DFT results

1. amorphous In-Ga-Zn oxide (In:Ga:Zn = 2:1:3), Ga atom (bonded to 4 O; 3.99 Å from the defect) at an O vacancy holding two H (charge +2; as one H on metal and a hydroxyl; the missing O was bonded to 2 In and 2 Zn; nearest metals In at 2.1 Å, In at 2.2 Å, Zn at 2.6 Å, Zn at 3.1 Å and Zn at 3.2 Å): r2SCAN (remark: such values missed their lab check; a learned potential made the glass) nuclear quadrupole coupling constant C_Q of ⁷¹Ga -15.6 MHz, EFG tensor asymmetry 0.80
2. Si diffusion along the Σ13 (431)[-111] symmetric tilt grain boundary in bcc W: r2SCAN (remark: this method missed its lab check) E_seg relative to the most stable bulk W site (negative = bound) -1.21 eV
3. hexagonal VN (vanadium mononitride) in P-6m2, #187, lanthanum diffusion via vacancies, on V's site, paired with a vacancy of V: r2SCAN (remark: not checked against measurements; a structure wasn't relaxed in its final electronic state) solute–vacancy binding energy (positive = attractive) 2.38 eV
4. adsorbate-free β-Ga2O3(010) surface, band of the rock of CH3 bonded to Si (mixed with the antisymmetric Si-C stretch of CH3 bonded to Si; the 2nd highest in wavenumber of 3 such; 2 modes per cell) at the reacting site after the step SiMe3(NMe2) → SiMe3* + NMe2*, 1.4 nm² cell: PBEsol (remark: not checked against measurements; the product may have lower forms; rough, from few k-points) sum of the two in-plane components of the infrared intensity per cell 65 km/mol
5. *Al(CH3)3F → *Al(CH3)3 + *F on the Al/Ru-terminated RuAl(110) facet: rev-vdW-DF2 (remark: this method missed its lab check; a bond is so stretched that an adsorbate may be little more than its pieces; only an estimate, as no saddle converged) forward activation barrier from the adsorbed reactant 0.27 eV
6. adsorbed SiH3SiH2 on tetragonal MoSi2(112) (Si termination, 14.5 F/nm² preadsorbed), 1.24 nm² cell: rev-vdW-DF2 (remark: the surface itself rearranges; the layer rearranges into a higher form than its reference, and a lower one may exist; an adsorbed state may be short-lived; the layer has a lower arrangement that the search missed; may include a further rebuilding of the surface) shortest Si_ads–Si_surf distance 2.43 Å, maximum Si–H bond distance in the adsorbate 1.50 Å, d_Si–Si of the adsorbed species 2.35 Å
7. La- and V-codoped o-ZrO2 (Pca2₁), La at 3.12% and V at 3.12% of the cation sublattice, stress-free, one quasi-random Zr30LaVO64 cell, single domain, axis 1 the long one and 3 along the polarization as counted from fluorite: PBEsol (remark: not checked against measurements) elastic stiffness constant C11 296 GPa, elastic stiffness constant C22 353 GPa, elastic stiffness constant C33 344 GPa, elastic stiffness constant C23 121 GPa, elastic stiffness constant C13 94 GPa, elastic stiffness constant C12 118 GPa
8. the reaction SiH3Cl* → SiH3* + Cl* on Si-terminated PtSi(011) (axes b < a < c) precovered with 15.8 Si per nm², 1.58 nm² cell: rev-vdW-DF2 (remark: the search may have missed a lower arrangement of the layer) d(Si–Cl) at the transition state for the bond being cleaved 2.35 Å, ν_imag of the transition state (magnitude, slab frozen) 111 cm⁻¹, Q_ads^TS (Bader, net) -0.16 e, ZPE correction to the forward barrier -0.02 eV
9. a-InGaO (In:Ga = 1:5), In atom (bonded to 6 O; 3.47 Å from the defect) at interstitial H (charge -1; as a hydroxyl; nearest metals Ga at 2.6 Å, Ga at 2.7 Å, Ga at 2.8 Å, Ga at 2.9 Å and Ga at 3.0 Å): LAK on r2SCAN geometries (remark: such values missed their lab check, which had only other elements; a learned potential made the glass; metals trap two of the electrons, and in HSE06 such forms are almost never as stable as charge +1; includes a lasting rearrangement of the glass) nuclear quadrupole interaction constant C_Q(¹¹⁵In) -176 MHz
10. orthorhombic ZrO2 (zirconium oxide) in Pca21, #29, polar orthorhombic structure, axes b < c < a, in tension along [001], other stresses relaxed: r2SCAN stiffness of the softest long-wavelength acoustic mode at a tensile strain of 7.5% 42.5 GPa
11. amorphous oxide with a metal composition of In:Ga:Zn = 2:3:1, Zn atom (bonded to 3 O; to 4 O without the defect; 3.52 Å from the defect) at an O vacancy with one H 6.0 Å away (charge -1; as H on metal; the missing O was bonded to 1 In and 2 Ga; the metals nearest to the vacant site are In at 2.0 Å, Zn at 2.3 Å, Ga at 2.5 Å, Ga at 3.0 Å and In at 3.1 Å): HSE06 on r2SCAN geometries (remark: such values missed their lab check; a learned potential made the glass; it may ionize in a larger cell; metals trap two of the electrons, and in HSE06 such forms are almost never as stable as charge +1) QCC C_Q for Zn-67 56.2 MHz
12. perovskite BaZrO3 with 1 Ca for Zr and 1 O vacancy in 8 formula units, lowest arrangement found, stress-free, space group Pm, pseudocubic axes a ≤ b ≤ c: PBEsol (remark: not checked against measurements; includes local shifts around the defects) avg. Zr polar shift ∥ a 0.015 Å, mean polar displacement Δ_Zr along b 0.010 Å, polar displacement parallel to c averaged over zirconium sites 0.000 Å